Compound	Space group	System	Functional	Remark	Result
C in-diffusion at the Ni-terminated δ-Ni2Si(100) surface	-	axis order b < a < c, 1.9 nm⁻² of C, most stable site (depth ≤ 2.15 Å) to most stable site (depth 2.15–4.3 Å)	rev-vdW-DF2	not checked against measurements; the saddle leads to a state with a displaced host atom	overall ΔE‡ (no ZPE correction) 1.58 eV; zero-point energy (ZPE) contribution to the activation barrier 0 eV; ν0(300 °C) 4.8e+12 s⁻¹
rutile germanium oxide	-	As(Ge)–As(Ge), charge +1, spin 1/2, about C2v symmetry, nucleus: As with 6 O at 1.88 to 2.01 Å, part of the defect and with the most spin	HSE06	this charge is never the stable one; the isotropic part lacks core polarization; in a test radical the isotropic part was over 25% off the all-electron value	arsenic-75 hyperfine tensor eigenvalue with the smallest absolute value 7838 MHz; ⁷⁵As principal hyperfine coupling constant of intermediate magnitude 7840 MHz; ⁷⁵As A-tensor principal value A3 (ordered by increasing magnitude) 7852 MHz
hydroxylated α-Al2O3(1-102) with 4.1 μ1-OH and 4.1 bridging OH per nm²	-	ordered monolayer of the aminosilane C8H21NSi (O-H* + R-SiMe2(NMe2) → O-SiMe2R* + HNMe2, R = butyl)	r²SCAN+rVV10 on rev-vdW-DF2 geometries	this kind of calculation missed its lab check	grafting density σ with the lower energy per molecule (tested at 2.05 and 2.74) 2.05 molecules/nm²
O transfer to the surface (WO2Cl2* → WOCl2* + O*) on the Si-terminated (112) slab of tetragonal WSi2 with a preadsorbed H layer of 7.2 atoms nm⁻²	-	1.24 nm² surface supercell	r²SCAN+rVV10//rev-vdW-DF2	the same calculation in rev-vdW-DF2 missed its lab check on clean surfaces' barriers	transition-state energy referenced to the vapor-phase reactant -2.14 eV; change in transition-state energy from the clean surface, with both energies relative to the gas 0.02 eV
amorphous mixed oxide of indium, gallium and zinc in the atomic proportions 2:1:3	-	In atom (bonded to 5 O; 3.00 Å from the defect) at interstitial H (charge -1; as a hydroxyl; nearest metals Zn at 2.6 Å, Zn at 2.6 Å, In at 2.6 Å, In at 2.8 Å and In at 2.8 Å)	LAK on r²SCAN geometries	such values missed their lab check, which had only other elements; a learned potential made the glass; it may ionize in a larger cell; metals trap two of the electrons, and in HSE06 such forms are almost never as stable as charge +1; includes a lasting rearrangement of the glass; the sign means little, as η is near 1	QCC C_Q for In-115 295 MHz
wurtzite zinc(II) oxide	-	Pt(Zn) center, lowest-energy configuration for each charge state	HSE06	not checked against measurements	V_rel (q = +1, EF = VBM) 9.1 Å^3; relaxation volume in charge state +1 with the Fermi level at the conduction band minimum 11.7 Å^3; dE_f/dε_∥ ((001) biaxial strain, tension positive, charge state +1, EF = E_VBM) -186 meV/%; lowest slope of formation energy vs. tensile strain among defect orientations, uniaxial stress along [100], charge +1, Fermi level at the valence band maximum -119 meV/%; strain coefficient of the formation energy (tension positive) for uniaxial loading along [100] with free lateral relaxation, most positive over orientations, charge +1, Fermi level at EV -19 meV/%
ligand-exchange pathway from NbH3F2 + AlH3 to NbH4F + AlH2F in the gas phase	-	-	PBE0-D3(BJ)//ωB97X-D3(BJ)	not checked against measurements	enthalpy change from reactants to products at 298 K 45.7 kJ/mol
the reaction Al(CH3CH(CH2)CH3)Cl* → AlCl* + CH3CH(CH2)CH3* on Al/Ru-terminated RuAl(110)	-	-	rev-vdW-DF2	this method missed its lab check	intrinsic activation energy of the surface step, from the adsorbed reactant 0.27 eV
CH3C(CH2)CH3_ads on nickel (111)	-	-	RPBE//rev-vdW-DF2	the same calculation in rev-vdW-DF2 missed its lab check	adsorption energy E_ads (negative = bound) 0.18 eV; formation energy ΔEf with respect to gaseous CH4 and H2 3.85 eV
hexagonal Ti5Si3 (pentatitanium trisilicide)	P63/mcm	Cd diffusing by the vacancy mechanism, replacing titanium, with a titanium-site vacancy as its partner	r²SCAN	-	magnetic moment of the cadmium atom in the minimum-energy configuration 0 Bohr magnetons; relaxation volume Ω_rel of the lowest-energy state -1.7 Å^3; closest Cd-Si contact in the lowest-energy structure 2.63 Å; closest Cd-Ti contact in the lowest-energy structure 3.03 Å
near-surface N out-diffusion in Rh(100)	-	N adlayer at 5.2 at./nm² (3 at./cell), only the most weakly held atom starting below the surface, from its energetically preferred site within a depth of 2.15 Å to its preferred surface site	rev-vdW-DF2	not checked against measurements	overall ΔE‡ (no ZPE correction) 0.13 eV; zero-point energy (ZPE) contribution to the activation barrier -0.03 eV; ν0(300 °C) 8.6e+12 s⁻¹
MgF2 surface with (110) orientation	-	ligand transfer F* + B(CH3)3 → CH3* + BF(CH3)2, which hands CH3 to a top Mg atom (originally bonded to 5 F), surface unit cell of 1.58 nm²	r²SCAN+rVV10	-	Bader charge of the reacting Mg at the TS 1.77 e; Bader charge of the reacting F at the TS -0.89 e; Bader charge of the reacting B at the TS 2.07 e; Bader charge of the reacting C at the TS -0.50 e
InP:Sn (F-43m, [Sn] = 1.2×10²¹ cm⁻³, 6.25% of the P sublattice)	-	ordered doping with neutral centers, lattice parameters constrained to undoped r2SCAN+rVV10 values, excluding spin-orbit coupling	r²SCAN	not checked against measurements; its carriers are neither clearly free nor bound; the valence band edge is ill-defined	theoretical average energy of the dopant-induced band in the gap above Ev 0.15 eV; theoretical E_min − E_VBM for the impurity band in the gap -0.10 eV; theoretical energy above the VBM of the top of the impurity band in the bandgap 0.42 eV; electron occupancy of the impurity band in the bandgap 59 %; Sn character of the in-gap impurity band 23 %; degree of localisation of the in-gap impurity band on the atoms neighbouring Sn 20 %
bare Ru(0001) substrate	-	ordered monolayer of the alcohol C10H5F17O (R-OH → RO* + ½ H2, R = 1H,1H,2H,2H-perfluorodecyl), areal density 2.65 nm⁻², 1-molecule supercell	optB88-vdW on rev-vdW-DF2 geometries	not checked against measurements; noisy by about 0.05 eV	work function of the surface without the monolayer 5.33 eV
amorphous mixed oxide of indium, gallium and zinc in the atomic proportions 1:3:2	-	O atom (bonded to 3 Ga; 3.36 Å from the defect) at an O vacancy (charge +2; the missing O was bonded to 2 Ga; nearest metals Ga at 1.6 Å, Ga at 2.7 Å, Zn at 2.8 Å, Ga at 3.1 Å and In at 3.5 Å)	LAK on r²SCAN geometries	such values missed their lab check; a learned potential made the glass; includes a lasting rearrangement of the glass	electric quadrupole coupling constant C_Q of the O-17 nucleus 6.04 MHz
2H-tungsten disulphide	-	C(S)–Mo(W), 2H polytype, at the measured lattice, charge 0, atom: C with 1 Mo at 2.02 Å, 2 W at 2.02 Å and 1 S at 2.61 Å, part of the defect	r²SCAN	-	net Bader charge on C in the ground state -0.94 e
2H-aluminium nitride	-	Ca(Al)–V(N), charge -1, spin 1/2, about C1 symmetry, nucleus: N with 4 Al at 1.91 to 1.92 Å and 1 Ca at 2.95 Å, 1.92 Å from the atom with the most spin	r²SCAN on HSE06 geometries	-	¹⁴N nuclear quadrupole coupling constant 0.16 MHz; local spin population from Voronoi analysis 0.050 electrons
interstitial H defect near the a-SiO2/β-Ga2O3 interface with (-201) orientation	-	5.9 Å deep in the amorphous SiO2 measured from interface #2, number of bonds: 1 to O for charge +1 e, 1 to Si for charge -1 e	r²SCAN	one site in one model; includes a wider rearrangement of the stack; not converged with the cell's size; its depth differs with its charge; the same calculation in HSE06 missed its lab check	(+1/-1) charge transition level above the VBM of β-Ga2O3 2.48 eV
gas-phase dissociative ionization e⁻ + Co(NH2)(cod) → Co(NH2) + cod⁺ + 2 e⁻	-	cod: 1,5-cyclooctadiene	B2GP-PLYP-D3(BJ)//ωB97X-D3(BJ)	not checked against measurements; spin-contaminated	0 K thermochemical threshold energy 10.45 eV
AlCpCl2* → AlCpCl* + Cl* on the Al/Rh-terminated RhAl(110) surface	-	-	RPBE//rev-vdW-DF2	an adsorbate's ring lies on the surface, and has nearly left its metal	intrinsic activation energy of the surface step, from the adsorbed reactant 0.30 eV
α-cristobalite SiO2(101) with 4.9 single silanols per nm²	-	band of the antisymmetric In-C stretch of CH3 bonded to In (mixed with the bend of OH bonded to In and Si; one mode per cell) at the reacting site after the step O-SiMe3* + InMe3 → O-InMe2* + SiMe4 (earlier: SiMe3(NMe2) binds at O-H and loses NMe2 as HNMe2), 1.6 nm² cell	r²SCAN+rVV10	such values missed their lab check in r2SCAN+rVV10; the product may have lower forms; less sure, as it couples to atoms that were held	harmonic wavenumber 542 1/cm
amorphous InGaZnO4	-	Ga atom (bonded to 4 O; 3.26 Å from the defect) at interstitial H (charge -1; as H on metal; nearest metals In at 1.8 Å, In at 2.2 Å, Zn at 2.4 Å, Ga at 3.1 Å and Ga at 3.3 Å)	LAK on r²SCAN geometries	such values missed their lab check; a learned potential made the glass; usually not the lowest form at this charge; includes a lasting rearrangement of the glass	⁷¹Ga quadrupolar coupling constant C_Q 16.6 MHz
a-In-Ga-O (cation ratio In:Ga = 3:1)	-	In atom (bonded to 5 O; 3.98 Å from the defect) at an O vacancy (charge +2; the missing O was bonded to 3 In and 1 Ga; nearest metals Ga at 2.0 Å, In at 2.3 Å, In at 2.7 Å, In at 2.8 Å and In at 3.1 Å)	r²SCAN	such values missed their lab check, which had only other elements; a learned potential made the glass; the sign means little, as η is near 1	QCC C_Q for In-115 -133 MHz; asymmetry parameter η of the electric field gradient tensor 0.93
the reaction MoO2Cl2* → MoO2Cl* + Cl* on Si-terminated Mo3Si(110) precovered with 8.9 Si per nm²	-	1.35 nm² cell	RPBE//rev-vdW-DF2	an adsorbed state may be short-lived; no saddle, as the path falls straight to the products	energy barrier of the proposed pathway from the adsorbed reactant 0.14 eV